DFT results

- VFe<sub>9</sub>Co<sub>2</sub>Si<sub>4</sub> (space group No. 65): r²SCAN bulk modulus K 183 GPa